Simulation summary

ordered Ba0.375Sr0.625S (Amm2, no. 38) | DFT (PBEsol) | ΔH_mix relative to BaS (P63/mmc) and SrS (P63/mmc): 19.62 meV atom⁻¹